Calculated properties

* (CH3)2NNH2 adsorbed on Rh(111) precovered with 1.3 hfac per nm², 1.57 nm² cell, hfac: hexafluoroacetylacetonate: rev-vdW-DF2 d$_{min}$(N–Rh), adsorbate N to surface Rh 2.11 angstrom, C-N bond length of the adsorbed species 1.48 angstrom, length of the N–N bond in the adsorbed state 1.49 angstrom